crystal & symmetry & case & method & remark & result \\
\hline
TiO$_2$ & Fm$\bar{3}$m, no. 225 & on the lattice of HfO2 & PBE & - & average nearest-neighbor distance 2.200 angstrom; average Ti-site bond length (8 nearest neighbors) 2.200 angstrom \\
Ca$_2$TiZrO$_6$ & P4/mmm, no. 123 & - & HSE06 & - & theoretical energy band gap 3.93 eV \\
BeCdZnSe$_3$ & P3m1, no. 156 & - & MACE-MPA-0 (machine-learned potential) & - & mean atomic volume 23.5 Å3/atom \\
PdIr3SiGe3 & Pm & on the lattice of PdNi3SiGe3 & PBE & - & theoretical energy band gap 0.00 eV \\
BaHfAsBi & R3m, no. 160 & - & SCAN & - & DOS near E$_F$ (about ±0.2 eV) 0.249 states/eV per atom; mean carrier speed at the Fermi energy 5.800 10⁵ m/s \\
PtCu$_2$ & P$\bar{3}$m1, no. 164 & - & PBE & - & density 13.26 g/cc; average nearest-neighbor distance 2.586 angstrom; a-axis lattice constant 2.699 angstrom; cell length c 6.393 angstrom; average Pt-site bond length (12 nearest neighbors) 2.697 angstrom \\
Sr2ZrSnO6 & Fm-3m & - & RPBE & doubtful: it includes the strain energy of another functional's geometry & heat of formation -2.59 eV/atom \\
Cd$_2$PF & R$\bar{3}$m, no. 166 & at 5 GPa & PBEsol & - & mean atomic volume 15.3 Å3/atom \\
CdSnGe$_2$O$_4$ & P4mm, no. 99 & - & rev-vdW-DF2 & doubtful: the gap is so narrow that the bands may be crossed or inverted & theoretical minimum direct band gap 0.074 eV \\
LuPd2 & I4/mmm & on the lattice of LuAg2 & LDA & - & theoretical energy band gap 0.00 eV \\
PtNi3Ge4 & Pmc21 & - & LDA & - & DOS near E$_F$ (about ±0.4 eV) 0.295 states/eV per atom \\
Cu3CoNi2P3 & Amm2 & -0.5% biaxial strain in the (010) plane & PBE+rVV10L & - & electronic DOS g(E$_F$) 0.523 states/eV per atom \\